B2PAs [P3m1, No. 156], +1.2% (0001) biaxial strain
functional: PBEsol
total energy per atom referenced to zero strain: 4.609 meV per atom
half-trace of the in-plane stress tensor (compression negative): 4.860 GPa

silver zinc gallium sulfide (AgZn2GaS4) [Aem2, No. 39]
functional: HSE06
formation energy from the elements: -0.75 eV per atom

KBe2BO3Cl2 [R32, No. 155]
functional: PBEsol
theoretical lowest direct bandgap: 5.704 eV

platinum selenide (Pt3Se2) [R32, No. 155]
functional: r2SCAN
density of states within about 0.2 eV of the Fermi energy: 0.368 states/eV per atom
Hill shear modulus: 24.28 GPa
Young's modulus (Voigt–Reuss–Hill average): 68.64 GPa
elastic stiffness c11: 185.9 GPa
elastic stiffness c12: 123.0 GPa
elastic stiffness c13: 87.74 GPa